## V6Mo (No. 148), +1.5% biaxial strain in the (0001) plane
r2SCAN+rVV10 results
density of states N(E) averaged over approximately E_F ± 0.2 eV: 1.397 states/eV per atom
strain energy per atom: 3.437 meV atom⁻¹
mean biaxial stress (tension positive): 2.553 GPa

## La2PtAgZn4 (Amm2)
BLYP results
density of states N(E) averaged over approximately E_F ± 0.2 eV: 0.688 states/eV per atom

## HgScAu2Si2 (No. 187), +4.5% biaxial strain in the (0001) plane
r2SCAN+SOC results
density of states N(E) averaged over approximately E_F ± 0.2 eV: 0.296 states/eV per atom
strain energy per atom: 39.48 meV atom⁻¹
mean biaxial stress (tension positive): 6.960 GPa

## ScCu4Cd (No. 216), -1.2% biaxial strain in the (110) plane
r²SCAN results
density of states N(E) averaged over approximately E_F ± 0.2 eV: 0.469 states/eV per atom
strain energy per atom: 3.076 meV atom⁻¹
mean biaxial stress (tension positive): -2.937 GPa